Simulation summary

DFT-r2SCAN run on NaYSn (P4/nmm) finished: relative energy of the half-Heusler form = 97 meV per atom
DFT-r2SCAN run on NaLiTe (P4/nmm) finished: relative energy of the half-Heusler form = 58 meV per atom
DFT-r2SCAN run on LiBeAs (P4/nmm) finished: relative energy of the half-Heusler form = 66 meV per atom
DFT-r2SCAN run on RbKPt (P63/mmc) finished: relative energy of the half-Heusler form = -3 meV per atom